HSEsol run on SnPd2Hf, film with its surfaces parallel to the (110) planes, approximately 9 Å thick, with Ti on the outermost Hf sites finished: calculated band gap = 0.00 eV
vdW-DF2 run on 2H-NiBaO3 (space group P6_3/mmc, no. 194), (11-20) surface plane, thickness t = 5.6 Å finished: calculated band gap = 1.15 eV
HSE06 run on Sc2NiIn2Sn4 (space group Cmmm), (100) surface, 8.5 Å film finished: calculated band gap = 0.00 eV
LDA run on PdCuZnAl (space group P4mm), (110) surface, 12.9 Å film finished: calculated band gap = 0.00 eV
PBEsol run on TiNi2Cu (space group P4/mmm), (110) surface, 10.7 Å film finished: calculated band gap = 0.00 eV
PBEsol run on HgSnS2 (space group P-3m1, no. 164), (11-20) surface plane, thickness t = 7.3 Å (remark: doubtful: the gap is so narrow that the bands may be crossed or inverted) finished: calculated band gap = 0.06 eV
HSE12+SOC run on ordered GeS0.4Se0.4Te0.2 (space group R3m, no. 160), (11-20) surface plane, thickness t = 7.8 Å finished: calculated band gap = 1.56 eV
GW (G₀W₀@HSE06) run on K3NaH4S4 (space group P1) finished: calculated band gap = 5.94 eV